Calculations on D022 niobium trialuminide with r²SCAN yield a magnetic moment per atom of 0.0 Bohr magnetons per atom.

With r²SCAN, we obtain for Hf3B2N2 (P6_3/mmc) a magnetic moment per atom of 0.0 Bohr magnetons per atom.

With r²SCAN, we obtain for TlPbBiMg3In2O12 (R3) a magnetic moment per atom of 0.0 Bohr magnetons per atom.

Calculations on NiCuAl3 (P2/m) with r²SCAN yield a magnetic moment per atom of 0.0 Bohr magnetons per atom.